Simulation summary

Crystal; Space group; Functional; Bulk modulus [GPa]; observed
Fe3Ni3Au2; P2/m; PET-OMat-S (machine-learned potential); 161; -
NiFeMn; #107; MEAM (force field); 161; -
L12 AlCu3; Pm-3m; PET-OMat-S (machine-learned potential); 120; -
NbAlAs₂Br₂; #6; PET-MAD-S 1.6+D3(BJ) (machine-learned potential); 27; -
CdLi₃Na₃Br₈; #12; SevenNet-l3i5+D3(BJ) (machine-learned potential); 24; -
ScY₂LaO₆; #146; SevenNet-l3i5+D3(BJ) (machine-learned potential); 132; -
InAl2P2As; Imm2; PET-OMat-S (machine-learned potential); 69; -
Co₃Rh₃Ru₂; #156; PET-OMat-S (machine-learned potential); 188; -
NaH; Fm-3m; PET-MAD-S 1.6 (machine-learned potential); 20; bulk modulus = 19 GPa (NaCl)
Ta2NbN3; P-62c; DFT (PBEsol); 319; -
In₆AsP₂Sb₃; #157; DFT (PBE); 44; -
Zr₂HfN₃; #164; PET-OMAD-S (machine-learned potential); 251; -